DFT results

Calculations on As on S's site in free-standing monolayer 2H-WS2 with r2SCAN+rVV10 (remark: not checked against measurements) yield a formation energy in the 0 charge state from solid As and α-S of 2.37 eV.
Calculations on (Y_MoV_S) pair in suspended monolayer 2H-MoS2 with rev-vdW-DF2 (remark: not checked against measurements) yield a formation energy when neutral (from hcp Y, bcc Mo and α-S) of 3.27 eV.
With rev-vdW-DF2, we obtain for Sb at the Ge site of monolayer GeS in its puckered, phosphorene-type phase (free-standing) (remark: a lower bound, as the guest's own compounds aren't counted; not checked against measurements) a Ge-rich formation energy for charge state q = 0, with antimony supplied from solid Sb of 1.13 eV and a S-rich formation energy for charge state q = 0, with antimony supplied from solid Sb of 0.67 eV.
With HSE06, we obtain for an adatom of Br on free-standing monolayer 2H-WSe2 (remark: not checked against measurements) a formation energy for q = 0 with μ_Br = E(bulk Br) of 0.66 eV.
With rev-vdW-DF2, we obtain for C_O point defect in suspended monolayer SnO (remark: a lower bound, as the guest's own compounds aren't counted; not checked against measurements) a neutral formation energy, Sn-rich, with C from graphite of 4.22 eV and a neutral formation energy, O-rich, with C from graphite of 6.84 eV.
Calculations on Mg_Ga point defect in suspended monolayer GaS with HSE06 (remark: not checked against measurements) yield a formation energy when neutral (from hcp Mg and solid Ga) of 0.22 eV.
Calculations on Re substituting for B in free-standing single-layer h-BN with HSE06 (remark: depends on the cell's size; a hybrid suits the metal reservoir poorly; not checked against measurements) yield a formation energy when neutral (from hcp Re and α-B) of 8.67 eV.
Calculations on Fe on Mo's site in free-standing monolayer 2H-MoSe2 with r2SCAN+rVV10 (remark: not checked against measurements) yield a formation energy in the neutral charge state with bulk bcc Fe and bcc Mo as references of 2.93 eV.
Calculations on Zr-site Ta in free-standing 1T-ZrS2 single layer with r2SCAN+rVV10 (remark: not checked against measurements) yield a formation energy when neutral (from bcc Ta and hcp Zr) of 2.32 eV.
With HSE06, we obtain for Sn adatom defect on a suspended 1T-SnSe2 monolayer (remark: depends on the cell's size; not checked against measurements) a neutral formation energy referenced to α-Sn of 0.45 eV, an E_f (q = 0, Sn-rich) of 0.45 eV and an E_f (q = 0, Se-rich) of 1.66 eV.
Calculations on Bi on O's site in free-standing monolayer BiOCl with HSE06 (remark: the same atoms are lower as another defect; not checked against measurements) yield a formation energy when neutral (from solid Bi and O2 gas) of 7.12 eV.
With r2SCAN+rVV10, we obtain for Se-site O in free-standing 1T-PtSe2 single layer (remark: a lower bound, as the guest's own compounds aren't counted; not checked against measurements) a formation energy in charge state 0, Pt-rich conditions, with O in equilibrium with O2 gas of -0.19 eV and a formation energy in charge state 0, Se-rich conditions, with O in equilibrium with O2 gas of 0.34 eV.